[LAK on r2SCAN geometries] amorphous In-Zn-O with In:Zn = 1:5, Zn atom (bonded to 5 O; to 4 O without the defect; 2.73 Å from the defect) at interstitial H (charge -1; as H on metal; nearest metals Zn at 1.7 Å, Zn at 1.9 Å, In at 2.5 Å, Zn at 2.6 Å and Zn at 2.7 Å) (remark: such values missed their lab check; a learned potential made the glass; usually not the lowest form at this charge): ⁶⁷Zn quadrupolar coupling constant C_Q = 24.1 MHz
[LAK on r2SCAN geometries] low-density non-crystalline InGaZnO4 (mass density 5.24 g/cm³), Zn atom (bonded to 4 O; 2.98 Å from the defect) at interstitial H (charge -1; as a hydroxyl; nearest metals Ga at 2.5 Å, Zn at 2.5 Å, In at 2.7 Å, Zn at 3.0 Å and In at 3.1 Å) (remark: such values missed their lab check; a learned potential made the glass; it may ionize in a larger cell; metals trap two of the electrons, and in HSE06 such forms are almost never as stable as charge +1; includes a lasting rearrangement of the glass): ⁶⁷Zn quadrupolar coupling constant C_Q = -20.7 MHz
[LAK on r2SCAN geometries] amorphous In-Ga-Zn oxide (In:Ga:Zn = 1:1:2), Zn atom (bonded to 4 O; 2.85 Å from the defect) at interstitial H (charge +1; as a hydroxyl; nearest metals Zn at 2.5 Å, Zn at 2.6 Å, In at 2.8 Å, Zn at 2.8 Å and Zn at 2.9 Å) (remark: such values missed their lab check; a learned potential made the glass): ⁶⁷Zn quadrupolar coupling constant C_Q = 28.0 MHz
[DFT-r2SCAN] amorphous In-Ga-Zn-O (In:Ga:Zn = 2:1:1), Zn atom (neighbours O at 1.94, 2.01 and 2.03 Å; H at 1.67 Å; nearest metal In at 2.95 Å; 1.67 Å from the defect) at interstitial H (charge -1; as H on metal; nearest metals Zn at 1.7 Å, In at 2.0 Å, Ga at 2.7 Å, In at 3.2 Å and In at 3.3 Å) (remark: such values missed their lab check; a learned potential made the glass; usually not the lowest form at this charge; the sign means little, as η is near 1): ⁶⁷Zn quadrupolar coupling constant C_Q = -22.1 MHz, quadrupolar asymmetry parameter η_Q = 0.93
[DFT-r2SCAN] amorphous In-Ga-Zn-O (In:Ga:Zn = 4:2:3), Zn atom (bonded to 4 O; 3.25 Å from the defect) at an O vacancy holding one H (charge -1; as H on metal; the missing O was bonded to 3 In and 1 Zn; nearest metals In at 2.2 Å, In at 2.2 Å, Zn at 2.3 Å, In at 2.3 Å and Ga at 3.2 Å) (remark: such values missed their lab check; a learned potential made the glass; it may ionize in a larger cell; metals trap two of the electrons, and in HSE06 such forms are almost never as stable as charge +1): ⁶⁷Zn quadrupolar coupling constant C_Q = 26.9 MHz, quadrupolar asymmetry parameter η_Q = 0.54
[DFT-r2SCAN] amorphous In-Ga-Zn-O (In:Ga:Zn = 1:1:4), Zn atom (bonded to 4 O; 3.92 Å from the defect) at an O vacancy holding two H (charge +2; as one H on metal and a hydroxyl; the missing O was bonded to 4 Zn; nearest metals Zn at 2.0 Å, Zn at 2.3 Å, Zn at 2.3 Å, Zn at 2.3 Å and Zn at 3.5 Å) (remark: such values missed their lab check; a learned potential made the glass): ⁶⁷Zn quadrupolar coupling constant C_Q = -16.3 MHz, quadrupolar asymmetry parameter η_Q = 0.47
[LAK on r2SCAN geometries] amorphous Ga-Zn-O with Ga:Zn = 1:1, Zn atom (bonded to 4 O; 2.97 Å from the defect) at interstitial H (charge -1; as a hydroxyl; nearest metals Ga at 2.3 Å, Zn at 2.5 Å, Zn at 2.8 Å, Zn at 2.9 Å and Zn at 3.0 Å) (remark: such values missed their lab check; a learned potential made the glass; metals trap two of the electrons, and in HSE06 such forms are almost never as stable as charge +1; includes a lasting rearrangement of the glass): ⁶⁷Zn quadrupolar coupling constant C_Q = 18.3 MHz
[LAK on r2SCAN geometries] amorphous In-Zn-O with In:Zn = 5:1, Zn atom (bonded to 5 O; 3.78 Å from the defect) at interstitial H (charge +1; as a hydroxyl; nearest metals In at 2.4 Å, Zn at 2.5 Å, In at 2.6 Å, Zn at 2.9 Å and In at 3.2 Å) (remark: such values missed their lab check; a learned potential made the glass): ⁶⁷Zn quadrupolar coupling constant C_Q = -18.1 MHz